DFT results

B1 Ca1 Pd3 (P2_1/m) | r2SCAN meta-GGA | formation energy per atom -0.58 eV atom⁻¹